With r²SCAN, we obtain for Pd₈TeSe₂ [C2/m, no. 12] a L* value of 77, a CIE 1976 a* coordinate of 3, a yellowness (b*) of 2 and a C* value in CIELAB color space of 3. Calculations on HfNbMnCo [F4̄3m, no. 216] with r²SCAN yield a L* value of 78, a CIE 1976 a* coordinate of 1, a yellowness (b*) of -2 and a C* value in CIELAB color space of 3. Calculations on MnNi₅ [Cmmm, no. 65] with r²SCAN yield a L* value of 83, a CIE 1976 a* coordinate of 1, a yellowness (b*) of 2 and a C* value in CIELAB color space of 2. With r²SCAN, we obtain for Ca₂Au₅Sn [I4mm, no. 107] a L* value of 88, a CIE 1976 a* coordinate of -1, a yellowness (b*) of 2 and a C* value in CIELAB color space of 2. Calculations on HgAsP [Cm, no. 8] with r²SCAN+rVV10 yield a L* value of 71, a CIE 1976 a* coordinate of 0.00, a yellowness (b*) of -2 and a C* value in CIELAB color space of 2. With r²SCAN, we obtain for Y12Ni6Te [Im-3] a L* value of 75, a CIE 1976 a* coordinate of 0.00, a yellowness (b*) of -3 and a C* value in CIELAB color space of 3. With r²SCAN+rVV10, we obtain for BaSb₂ [P2₁/m, no. 11] a L* value of 71, a CIE 1976 a* coordinate of 1, a yellowness (b*) of -3 and a C* value in CIELAB color space of 3. Calculations on ordered La₃PTe₀.₅Se₁.₅ [C2/m, no. 12] with r²SCAN+rVV10 yield a L* value of 46, a CIE 1976 a* coordinate of -7, a yellowness (b*) of -17 and a C* value in CIELAB color space of 19. With r²SCAN, we obtain for AlZr₄N₃ [P6₃/mmc, no. 194] a L* value of 85, a CIE 1976 a* coordinate of -6, a yellowness (b*) of 7 and a C* value in CIELAB color space of 9. Calculations on Sc₂HfZn₂ [Cmcm, no. 63] with r²SCAN yield a L* value of 77, a CIE 1976 a* coordinate of 0.00, a yellowness (b*) of 0.00 and a C* value in CIELAB color space of 0.00. Calculations on HoCuSb₂ [P4/nmm, no. 129] with r²SCAN yield a L* value of 75, a CIE 1976 a* coordinate of 1, a yellowness (b*) of 0.00 and a C* value in CIELAB color space of 1. Calculations on Sr₂PdSn₆ [P3̄m1, no. 164] with r²SCAN yield a L* value of 83, a CIE 1976 a* coordinate of -1, a yellowness (b*) of -1 and a C* value in CIELAB color space of 2. Calculations on Mg₂Au₈Sn [Immm, no. 71] with r²SCAN yield a L* value of 88, a CIE 1976 a* coordinate of -2, a yellowness (b*) of 5 and a C* value in CIELAB color space of 5. Calculations on Mg2AuSn [P4/mmm] with r²SCAN yield a L* value of 90, a CIE 1976 a* coordinate of 7, a yellowness (b*) of 2 and a C* value in CIELAB color space of 8. Calculations on FePd [P4/nmm, no. 129] with r²SCAN yield a L* value of 82, a CIE 1976 a* coordinate of 1, a yellowness (b*) of 1 and a C* value in CIELAB color space of 1. Calculations on Sc₂IrSn [P4/mmm, no. 123] with r²SCAN yield a L* value of 77, a CIE 1976 a* coordinate of 0.00, a yellowness (b*) of -1 and a C* value in CIELAB color space of 1. With r²SCAN, we obtain for GeTaS₂ [P6₃/mmc, no. 194] a L* value of 72, a CIE 1976 a* coordinate of 0.00, a yellowness (b*) of 9 and a C* value in CIELAB color space of 9. With r²SCAN, we obtain for Zr₆AuIn [Pm3̄, no. 200] a L* value of 85, a CIE 1976 a* coordinate of 5, a yellowness (b*) of 5 and a C* value in CIELAB color space of 7. Calculations on BaInAl [C2/m, no. 12] with r²SCAN yield a L* value of 81, a CIE 1976 a* coordinate of 1, a yellowness (b*) of -3 and a C* value in CIELAB color space of 3. With r²SCAN, we obtain for MnCoRuSb [F4̄3m, no. 216] a L* value of 75, a CIE 1976 a* coordinate of -4, a yellowness (b*) of -2 and a C* value in CIELAB color space of 4. With r²SCAN, we obtain for Mg₂AuGa₂ [C2/m, no. 12] a L* value of 86, a CIE 1976 a* coordinate of -1, a yellowness (b*) of -3 and a C* value in CIELAB color space of 3. Calculations on La₄RhZn [F4̄3m, no. 216] with r²SCAN yield a L* value of 85, a CIE 1976 a* coordinate of -1, a yellowness (b*) of 10 and a C* value in CIELAB color space of 10. Calculations on MnFe₂ [I4₁/amd, no. 141] with r²SCAN yield a L* value of 82, a CIE 1976 a* coordinate of -1, a yellowness (b*) of 6 and a C* value in CIELAB color space of 7. With r²SCAN, we obtain for Pt₂ZrAl [Pnma, no. 62] a L* value of 77, a CIE 1976 a* coordinate of 2, a yellowness (b*) of 2 and a C* value in CIELAB color space of 2.